Computed values

According to rev-vdW-DF2, solid Al(C9H11F6N2O)(Me)2 (C9H11F6N2O has SMILES CN(C)CCN=C(C=C([O-])C(F)(F)F)C(F)(F)F) (molecular crystal, space group P21/c, 4 formula units per primitive cell, hypothetical packing copied from the In analogue, an ordered model of a disordered crystal) (remark: this method missed its lab check on differences between like compounds; melting and decomposition are ignored; this method overstates metal-organics' vapor pressures, on average over tenfold; this functional's sublimation energies depend on the pseudopotentials) has a vapour pressure at 25 °C expressed as log₁₀(p/Pa) of -0.9, a vapour pressure at 75 °C expressed as log₁₀(p/Pa) of 1.7, a vapour pressure at 125 °C expressed as log₁₀(p/Pa) of 3.6 and a subl. temp. (VP = 1 mmHg) of 358 K.
According to r2SCAN+rVV10//rev-vdW-DF2, solid Co2(CO)8 (molecular crystal, space group P21/m, 4 formula units per primitive cell) (remark: the same calculation in rev-vdW-DF2 missed its lab check on differences between like compounds; melting and decomposition are ignored) has a vapour pressure at -50 °C expressed as log₁₀(p/Pa) of -5.7, a vapour pressure at 0 °C expressed as log₁₀(p/Pa) of -1.4, a vapour pressure at 25 °C expressed as log₁₀(p/Pa) of 0.1, a vapour pressure at 50 °C expressed as log₁₀(p/Pa) of 1.5 and a subl. temp. (VP = 1 mmHg) of 337 K.